{"formula": "orthorhombic Cu3LiNi3Sn", "sg": "Amm2", "case": "-2.4% biaxial strain parallel to (100)", "xc": "r²SCAN", "maximum distance from Cu to its first-shell neighbors [angstrom]": 2.675, "strain component in the direction normal to (100) [%]": 1.612}
{"formula": "orthorhombic AgCuS", "sg": "Cmcm", "case": "+3% biaxial strain parallel to (001)", "xc": "GGA-PBE", "maximum distance from Cu to its first-shell neighbors [angstrom]": 2.404, "strain component in the direction normal to (001) [%]": -2.776}
{"formula": "orthorhombic AgCu2Sn", "sg": "Amm2", "case": "-1.5% biaxial strain parallel to (100)", "xc": "GGA-PBEsol", "maximum distance from Cu to its first-shell neighbors [angstrom]": 2.965}
{"formula": "monoclinic Ag2CuSn", "sg": "Pm", "case": "+2.4% biaxial strain parallel to (001)", "xc": "GGA-PBEsol", "maximum distance from Cu to its first-shell neighbors [angstrom]": 3.168, "strain component in the direction normal to (001) [%]": -2.910}
{"formula": "orthorhombic Cl2Cu", "sg": "Pnnm", "case": "-2% biaxial strain parallel to (010)", "xc": "rev-vdW-DF2", "maximum distance from Cu to its first-shell neighbors [angstrom]": 2.257, "strain component in the direction normal to (010) [%]": 1.986}
{"formula": "CuCo2O2S2", "sg": "Imma", "case": "+1% uniaxial strain along [001]", "xc": "GGA-PBEsol", "maximum distance from Cu to its first-shell neighbors [angstrom]": 2.241, "mean ε_trans [%]": -0.409}
{"formula": "orthorhombic CoCuNb", "sg": "Imma", "case": "+2.4% strain applied along the [001] axis", "xc": "GGA-PBEsol", "maximum distance from Cu to its first-shell neighbors [angstrom]": 2.403, "mean ε_trans [%]": -0.821}
{"formula": "monoclinic Au7Cu3", "sg": "C2", "case": "+3% biaxial strain parallel to (100)", "xc": "GGA-PBE", "remark": "doubtful", "maximum distance from Cu to its first-shell neighbors [angstrom]": 3.071}
{"formula": "orthorhombic AgCuO", "sg": "Cmme", "case": "+1.2% strain applied along the [001] axis", "xc": "GGA-PBE", "maximum distance from Cu to its first-shell neighbors [angstrom]": 1.829}
{"formula": "orthorhombic Br3CsCu2", "sg": "Cmcm", "xc": "GGA-PBEsol", "maximum distance from Cu to its first-shell neighbors [angstrom]": 2.613}
{"formula": "monoclinic CoCu", "sg": "C2/m", "case": "+1.6% strain applied along the [100] axis", "xc": "GGA-PBE", "maximum distance from Cu to its first-shell neighbors [angstrom]": 2.601, "mean ε_trans [%]": -0.580}
{"formula": "monoclinic Cu2NiSn", "sg": "Pm", "case": "+1% strain applied along the [100] axis", "xc": "GGA-PBEsol", "maximum distance from Cu to its first-shell neighbors [angstrom]": 2.892, "mean ε_trans [%]": -0.345}